DFT results

CuLu2NaO4 (P-3m1, No. 164); r²SCAN; theoretical density: 7.57 g/cc; energy relative to competing phases: 25 meV atom⁻¹; cohesive energy: 5.94 eV per atom
Li2MgCd2Ga (Pmma); GGA-PBEsol; theoretical density: 5.16 g/cc; Fermi-level density of states: 0.32 per eV per atom
antiperovskite Co3NSn; r²SCAN; theoretical density: 9.03 g/cc; energy relative to competing phases: 115 meV atom⁻¹; cohesive energy: 4.33 eV per atom; Fermi-level density of states: 0.56 per eV per atom
GeI2 (Pnma, No. 62); r2SCAN+D4; theoretical density: 4.75 g/cc; energy relative to competing phases: 39 meV atom⁻¹
Hg5O2 (P-1); rVV10; theoretical density: 11.62 g/cc; Fermi-level density of states: 0.04 per eV per atom
Li(H2S)(SH) (C2/m); rev-vdW-DF2; theoretical density: 1.24 g/cc; energy relative to competing phases: 29 meV atom⁻¹
Yb2Sn (P63/mmc); r²SCAN; theoretical density: 9.19 g/cc; energy relative to competing phases: -55 meV atom⁻¹; cohesive energy: 3.17 eV per atom; Fermi-level density of states: 0.73 per eV per atom
Mo3Si4 (I4/mmm); GGA-PBEsol; theoretical density: 7.00 g/cc; Fermi-level density of states: 0.24 per eV per atom
Lu3MgRu2 (P4/mmm, No. 123); r²SCAN; theoretical density: 9.91 g/cc; energy relative to competing phases: -11 meV atom⁻¹; cohesive energy: 4.96 eV per atom; Fermi-level density of states: 0.61 per eV per atom
O3SeZn (Pnma, No. 62); r2SCAN+rVV10; theoretical density: 5.67 g/cc; energy relative to competing phases: 23 meV atom⁻¹; cohesive energy: 3.80 eV per atom [experimental value: O3SeZn (β): density = 4.71 g/cm³]
I8MgPb3 (R-3m, No. 166); optB86b-vdW; theoretical density: 5.74 g/cc; energy relative to competing phases: 16 meV atom⁻¹
CdVO3Cl (Pnma); r²SCAN; theoretical density: 4.14 g/cc; energy relative to competing phases: 4 meV atom⁻¹; cohesive energy: 4.66 eV per atom